{"compound": "amorphous InGaZnO4 of low density (4.75 g/cm³)", "system": "O atom (bonded to 1 In, 1 Ga and 1 Zn at 1.85 to 2.05 Å), defect-free, quenched sample 6", "method": "r2SCAN with semicore states", "remark": "such values missed their lab check; a learned potential made the glass", "quadrupole coupling C_Q of ¹⁷O [MHz]": 5.08}